{"compound": "Ge₂MgO₇Sr₂ melilite", "method": "DD-r2SCANH with spin-orbit coupling", "minimum direct energy gap less the fundamental gap with the dielectric-dependent hybrid DD-r²SCANH [eV]": 0.07}
{"compound": "Ge₄Hf₄Ni", "space_group": "No. 12", "method": "r2SCAN", "V/N [Å^3/atom]": 17.1}
{"compound": "BiCu₂La₃O₈", "space_group": "No. 38", "method": "r2SCAN", "heat of formation [eV/atom]": -2.43}
{"compound": "Al₂BaCa₂Si₂(013)", "space_group": "No. 71", "method": "r2SCAN", "work function Φ [eV]": 2.33}
{"compound": "InSbSe", "space_group": "No. 62", "method": "r2SCAN", "calculated E_gap [eV]": 1.06}
{"compound": "Bi₃Ni(100)", "space_group": "No. 204", "system": "ISPIN = 1", "method": "r2SCAN+rVV10", "surface energy [J/m²]": 0.65}
{"compound": "Tl3VO4", "space_group": "Imm2", "method": "DD-r2SCANH with spin-orbit coupling", "calculated E_gap [eV]": 3.54}
{"compound": "CaLu₂O₄", "space_group": "No. 62", "system": "Cᵢ defect", "method": "r2SCAN", "E_b of one added C atom [eV]": -5.15, "excess volume of the cell with one added C atom over the pristine cell [Å3]": 17.6, "net spin moment change of the simulation cell after inserting one carbon atom [μB]": 2}